Computed values

## InGa4P3As2 (R3m), under uniaxial strain of +3% in the [0001] direction
DFT (PBE) results
⟨ε_⊥⟩: -0.509 %

## TiNi4As2 (P42/mnm), under uniaxial strain of +3% in the [110] direction
DFT (PBEsol) results
⟨ε_⊥⟩: -0.946 %

## ScAlN2 (R-3m), under uniaxial strain of +1% in the [11-20] direction
r2SCAN meta-GGA results
⟨ε_⊥⟩: -0.211 %

## Li3Fe3TeO8 (R-3m), under uniaxial strain of +1.6% in the [0001] direction
DFT (PBEsol) results
⟨ε_⊥⟩: -0.182 %

## YAgTe2 (P-421m), under uniaxial strain of -2% in the [110] direction
DFT (PBEsol) results
⟨ε_⊥⟩: 0.554 %

## hexagonal BN, under uniaxial strain of +2% in the [1-100] direction
rev-vdW-DF2 results
⟨ε_⊥⟩: -0.162 %

## Zr2PbSiO8 (I-4m2), under uniaxial strain of +2.4% in the [001] direction
DFT (PBEsol) results
⟨ε_⊥⟩: -0.802 %

## Al2CS (R3m), under uniaxial strain of -0.5% in the [1-100] direction
DFT (PBE) results
⟨ε_⊥⟩: 0.113 %

## LuY2Ni3Sb3 (P3m1), under uniaxial strain of -2% in the [11-20] direction
DFT (PBE) results
⟨ε_⊥⟩: 0.537 %

## alpha-cristobalite SiO2, under uniaxial strain of -1.5% in the [001] direction
DFT (PBE) results
⟨ε_⊥⟩: -0.120 %

## Ge2TiSbTe5 (P3m1), under uniaxial strain of -1% in the [11-20] direction
rev-vdW-DF2 results
⟨ε_⊥⟩: 0.314 %

## In4Al2P3Sb3 (P3m1), under uniaxial strain of +0.75% in the [0001] direction
DFT (PBEsol) results
⟨ε_⊥⟩: -0.171 %

## 27R-SiC (R3m), under uniaxial strain of -0.8% in the [11-20] direction
DFT (PBEsol) results
⟨ε_⊥⟩: 0.121 %

## AgTe2Se (I4/mmm), -1.5% uniaxial strain along [001]
r2SCAN meta-GGA results
⟨ε_⊥⟩: 0.455 %

## Cr2GaC MAX phase (P63/mmc), under uniaxial strain of -3% in the [1-100] direction
DFT (PBEsol) results
⟨ε_⊥⟩: 0.725 %

## In7P5As2 (R3m), +1.2% uniaxial strain along [0001]
DFT (PBEsol) results
⟨ε_⊥⟩: -0.270 %